When interstitial H in a-InGaZnO<sub>4</sub> at a reduced density of 4.75 g/cm³ is calculated with HSE06 (remark: a learned potential made the glass; not checked against measurements; in r2SCAN it would probably ionise first at some sites; a larger cell would probably lower r2SCAN's barrier at some sites), the standard deviation over sites of the lowest single-hop barrier (charge -1, from H on metal to a hydroxyl) is 0.35 eV.

When the reaction Si-O + HCl → Si-Cl + H-O of one molecule with one Si-O bond in amorphous SiO<sub>2</sub> (low density) (in the product state after cleavage of one typical Si–O bond (length 1.62 Å, Si–O–Si angle 129°, Si center bound to 4 O, departing O to 2 Si)) is calculated with r2SCAN+rVV10 (remark: the glass is a bond-switching model), the distance from the attacked Si to the leaving O is 2.86 Å, the distance from the attacked Si to the molecule's Cl is 2.05 Å, the distance from the molecule's Cl to the transferred H is 2.41 Å and the distance from the leaving O to the transferred H is 0.97 Å.